Calculated properties

Crystal	Case	Method	Remark	r(C-H) [Å]	r(C-Si) [Å]	Height relative to the topmost heavy atom of the surface before adsorption [Å]
non-crystalline SiO2 carrying 4.1 OH per nm² of surface	C atom (in a molecule with no bond to the surface; bonded to 3 H and Si; one of 6 alike) of intact adsorbed SiMe3(NHSiMe3), areal coverage of 0.69 per square nanometer	r2SCAN+rVV10	one small patch, and a learned potential made the glass; the surface is metastable, as it has a lower form	1.09	1.87	2.2